With r²SCAN, we obtain for a (010)-oriented surface of TlF3 [Pnma, No. 62] (10.6 Å thick layer) a surface energy σ of 0.31 J m⁻².